First-principles data

1. isolated neutral Ne–Ga atom pair, most stable electronic state found, E = 0 for the dissociated atoms: scalar-relativistic ωB97M-V (remark: not checked against measurements) interaction energy ΔE_int at 1.6 Å 3.524 eV, interaction energy ΔE_int at 1.8 Å 1.718 eV, interaction energy ΔE_int at 2 Å 0.860 eV, interaction energy ΔE_int at 2.2 Å 0.427 eV, interaction energy ΔE_int at 2.4 Å 0.203 eV, interaction energy ΔE_int at 2.6 Å 0.089 eV
2. bare (111) face of copper, reaction BuSH → SH* + C4H9* (BuSH = butanethiol), 0.88 nm² supercell, gas pressure 10 Pa: transition-state theory on rev-vdW-DF2//r2SCAN+rVV10 (remark: this method missed its lab check on sticking probabilities; with estimated vibrations) log10(k/s⁻¹) from the adsorbed state at 250 °C 3.2
3. an isolated pair of neutral Kr and Mo atoms, lowest electronic state found, spin-unrestricted: scalar-relativistic r2SCAN Nα − Nβ at R = 0.7 Å 2, Nα − Nβ at R = 0.8 Å 2, Nα − Nβ at R = 0.9 Å 2, Nα − Nβ at R = 1 Å 2, Nα − Nβ at R = 1.1 Å 2, Nα − Nβ at R = 1.2 Å 0.00
4. β-Si3N4 (space group P63/m, #176), Si_N-V_N pair, N sites with 3 Si ligands, mean bond length 1.73 Å, and 3 Si ligands, mean bond length 1.74 Å, net spin moment 0 μB when the charge is +2 and 1 μB when it is +1, metastable geometry at charge +2: HISS (remark: such barriers missed their lab check, and real ones can be far lower) classical thermal barrier for hole capture from the 1D configuration-coordinate model, starting charge state +1 0.21 eV, hole capture barrier from Marcus theory (initial charge state +1) 0.14 eV
5. Si0.5Ge0.5(100)-(2×1) with the single dangling bond of every dimer atom passivated by H, band of the bend of SiH bonded to two Ge and Si (mixed with the bend of SiH bonded to three Ge; 5 modes per cell), 1.2 nm² supercell: PBEsol (remark: not checked against measurements; one random arrangement of the alloy; rough, from few k-points) total in-plane IR intensity per cell (both components added) 2300 km/mol
6. gaseous Ga(NHMe), name: (methylamido)gallium: ωB97M-V without VV10//ωB97X-D3(BJ) (remark: not checked against measurements) isotropic static electronic polarizability 8.82 Å3
7. CH2C(O)CHCCHC* dissociation into CCHCCHCO* and CH2* on Ir(111): harmonic transition-state theory on r2SCAN+rVV10//rev-vdW-DF2 (remark: the same calculation in rev-vdW-DF2 missed its lab check on barriers) log10(k1/s⁻¹), forward step, T = 200 °C -0.3, log10(k1/s⁻¹), forward step, T = 300 °C 2.1, log10(k1/s⁻¹), forward step, T = 400 °C 3.9, 300 °C reverse rate constant per site at unit coverages, log10(k/s⁻¹) 3.2
8. In-O bond-breaking step in wet etching of In2O3 (modeled by the In(OH)F(H2O)-OIn(OH)2(H2O) cluster) by liquid water, hydrolytic cleavage in neat water with 3 additional explicit waters: PBE0-D3(BJ)/SMD//B3LYP-D4 (remark: this method missed its lab check; the metal has fewer neighbors than in many solids, so may react far more easily than its film; the metal may hold too few waters; ωB97M-V's barriers on metals are below measured ones; forms with a further bridge, which can be much lower, were left out) largest free energy barrier at 25 °C measured from the reactants or any preceding minimum 41.6 kJ mol⁻¹, log10(k_Eyring/s⁻¹) per bond at 25 °C in pure water 5.5